First-principles data

Q: What does r2SCAN give for trigonal SrLaAg2Ga2 (space group P-3m1) (+2.4% [11-20] uniaxial strain, lateral dimensions fixed) (remark: doubtful: the k-mesh, or the interpolation on it, may be too coarse)?
A: The E_strain is 3.679 meV/atom and the tension-positive uniaxial stress is 1.842 GPa.

Q: What does LDA give for KNa2BiBr6 (space group R3) (+1.6% biaxial strain in the (0001) plane, other dimensions held)?
A: The E_strain is 2.245 meV/atom and the average in-plane stress (σ_xx + σ_yy)/2 (tensile > 0) is 0.691 GPa.

Task: estimate the r2SCAN result for tetragonal Ga2AlN3 (space group I-4m2) ((110) biaxial strain, ε = -0.75%).
Answer: E_strain 1.231 meV/atom and average in-plane stress (σ_xx + σ_yy)/2 (tensile > 0) -2.173 GPa

Q: What does PBEsol give for cubic BaWF6 (space group Fm-3m) (ε_[001] = +1%, uniaxial)?
A: The E_strain is 0.824 meV/atom and the tension-positive uniaxial stress is 1.016 GPa.

Q: What does CHGNet 0.3.0 (machine-learned potential) give for trigonal Fe2Si (space group P-3m1) (+0.75% shear, axes [0001] and [11-20])?
A: The E_strain is 0.046 meV/atom and the τ is 0.191 GPa.

Q: What does PET-OMAD-S (machine-learned potential) give for monoclinic AgTaO3 (space group C2/m) ((010) biaxial strain, ε = -0.8%)?
A: The E_strain is 1.022 meV/atom and the average in-plane stress (σ_xx + σ_yy)/2 (tensile > 0) is -1.413 GPa.

Task: estimate the PBEsol result for BaHBrCl (space group Pm) (-0.5% biaxial strain in the (001) plane) (remark: doubtful: the cell may not be fully relaxed).
Answer: E_strain 0.381 meV/atom and average in-plane stress (σ_xx + σ_yy)/2 (tensile > 0) -0.120 GPa

Q: What does PET-OMat-S (machine-learned potential) give for rhombohedral Al4P3As (space group R3m) (-1.5% (0001) biaxial strain, out-of-plane dimension fixed)?
A: The E_strain is 6.095 meV/atom and the average in-plane stress (σ_xx + σ_yy)/2 (tensile > 0) is -3.116 GPa.

Q: What does MACE-MPA-0 (machine-learned potential) give for α-V2O5 (ε_[010] = +4.5%, uniaxial) (remark: doubtful: it relaxed to a cell whose proportions differ from the given one's by over 8%)?
A: The E_strain is 7.995 meV/atom and the tension-positive uniaxial stress is 4.001 GPa.

Task: estimate the GFN1-xTB (tight binding) result for rhombohedral C (space group R-3m) (+2.4% shear, axes [1-100] and [0001]).
Answer: E_strain -0.023 meV/atom and τ -0.017 GPa

Task: estimate the r2SCAN result for tetragonal ZnSiN2 (space group I-42d) ((001) biaxial strain, ε = -1.2%).
Answer: E_strain 2.871 meV/atom and average in-plane stress (σ_xx + σ_yy)/2 (tensile > 0) -3.684 GPa

Q: What does PBEsol give for CdZn2In2O6 (space group R3m) (-1.5% biaxial strain in the (11-20) plane)?
A: The E_strain is 3.088 meV/atom and the average in-plane stress (σ_xx + σ_yy)/2 (tensile > 0) is -2.428 GPa.

Task: estimate the PET-OMAD-S (machine-learned potential) result for orthorhombic TaMo5 (space group Cmmm) ((001) biaxial strain, ε = -1%).
Answer: E_strain 3.418 meV/atom and average in-plane stress (σ_xx + σ_yy)/2 (tensile > 0) -3.564 GPa

Q: What does rigid-ion Morse (force field) give for K2NiF4-type Ba2SnO4 (+1% [001] uniaxial strain, lateral dimensions fixed)?
A: The E_strain is 0.907 meV/atom and the tension-positive uniaxial stress is 1.733 GPa.

Task: estimate the PET-OMat-S (machine-learned potential) result for trigonal ScInAlN3 (space group P3m1) ((0001) biaxial strain, ε = +1%).
Answer: E_strain 3.089 meV/atom and average in-plane stress (σ_xx + σ_yy)/2 (tensile > 0) 4.433 GPa

Q: What does r2SCAN give for monoclinic Pd2Cl5F3 (space group Cm) (-3.6% (001) biaxial strain, out-of-plane dimension fixed)?
A: The E_strain is 17.08 meV/atom and the average in-plane stress (σ_xx + σ_yy)/2 (tensile > 0) is -4.366 GPa.

Task: estimate the r²SCAN+rVV10 result for InSbGeTe4 (space group R3m) (-1% biaxial strain in the (0001) plane).
Answer: E_strain 1.563 meV/atom and average in-plane stress (σ_xx + σ_yy)/2 (tensile > 0) -0.836 GPa

Task: estimate the Stillinger-Weber (force field) result for zinc-blende GaN (space group F-43m) (-2.4% (001) biaxial strain, out-of-plane dimension fixed).
Answer: E_strain 19.93 meV/atom and average in-plane stress (σ_xx + σ_yy)/2 (tensile > 0) -12.15 GPa

Q: What does PBEsol give for monoclinic InGa3As3N (space group Pm) (ε_[001] = +3.6%, uniaxial)?
A: The E_strain is 9.369 meV/atom and the tension-positive uniaxial stress is 4.005 GPa.

Q: What does CHGNet 0.3.0 (machine-learned potential) give for cubic Ba2GaNbO6 (space group Fm-3m) ((111) biaxial strain, ε = +1.5%)?
A: The E_strain is 4.946 meV/atom and the average in-plane stress (σ_xx + σ_yy)/2 (tensile > 0) is 3.831 GPa.

Task: estimate the PBEsol result for MgHg2Zn3Te6 (space group P3m1) (-3.6% uniaxial strain along [0001], other dimensions held).
Answer: E_strain 10.86 meV/atom and tension-positive uniaxial stress -3.182 GPa

Q: What does SevenNet-0 (machine-learned potential) give for rhombohedral In6WO12 (space group R-3) (-3.6% [0001] uniaxial strain, lateral dimensions fixed)?
A: The E_strain is 13.70 meV/atom and the tension-positive uniaxial stress is -9.911 GPa.

Task: estimate the PET-OMat-S (machine-learned potential) result for tetragonal CaFe2Si2 (space group I4/mmm) (ε_[100] = +2%, uniaxial).
Answer: E_strain 2.772 meV/atom and tension-positive uniaxial stress 2.964 GPa

Q: What does PBEsol give for trigonal RbLaSnBr6 (space group P312) ((11-20) biaxial strain, ε = +2%)?
A: The E_strain is 0.899 meV/atom and the average in-plane stress (σ_xx + σ_yy)/2 (tensile > 0) is 0.179 GPa.